We ran PBEsol at r2SCAN's lattice on the complex formed by a Ga dopant on an Al site and interstitial N in wurtzite AlN (q = -3, point group C1, approximately Cs) and found that its bond length N-Al (the shortest at the defect) is 1.795 Å.